{"formula": "Fm-3m Co2FeAl(100) on Fd-3m MgAl2O4(100), fit 2", "xc": "r2SCAN+rVV10 with HSE06 band edges", "remark": "this method failed a lab check: a barrier's change between two metals on one substrate", "φBn [eV]": 4.11, "φBp [eV]": 3.16}
{"formula": "a-HfSiO4–Mo interface", "xc": "r2SCAN meta-GGA", "remark": "a learned potential made the glass", "work function of the metal surface exposed by separating the interface [eV]": 3.94, "unrelaxed interfacial separation energy per unit area [J m-2]": 1.59}
{"formula": "MoP(0001)/MgCl2(0001) junction, lattice match 2", "xc": "r2SCAN+rVV10", "remark": "this method failed a lab check: work of separation", "work of separation [J m-2]": 0.362}
{"formula": "TbN(100)/AgAlTe2(110) junction", "xc": "r2SCAN+rVV10", "work of separation [J m-2]": 0.702, "shortest interatomic distance across the interface [Å]": 1.85, "interface dipole [eV]": -1.84}
{"formula": "NaBr(100)/CsCl(100)", "xc": "r2SCAN+rVV10 with HSE06 band edges", "valence band offset Ev(NaBr) − Ev(CsCl) [eV]": 1.20, "conduction band offset Ec(NaBr) − Ec(CsCl) [eV]": -0.0462}
{"formula": "monoclinic Al2O3(100)/La2Si2O7(001) junction", "xc": "r2SCAN+rVV10", "work of separation [J m-2]": 1.09, "shortest interatomic distance across the interface [Å]": 1.84, "interface dipole [eV]": 0.809}
{"formula": "K2PdCl4(001)/rhombohedral Al2O3(01-12) junction", "xc": "r2SCAN+rVV10", "work of separation [J m-2]": 0.355, "shortest interatomic distance across the interface [Å]": 2.48, "interface dipole [eV]": -2.94}
{"formula": "AuGa2/BeTe(001) contact", "xc": "r2SCAN with HSE06 band edges", "remark": "this method failed a lab check: a barrier's change between two contacts on one III–V crystal; this method failed a lab check: a barrier's change between two nitrides or other such compounds on Si or Ge", "φBn [eV]": 1.52, "φBp [eV]": 0.889}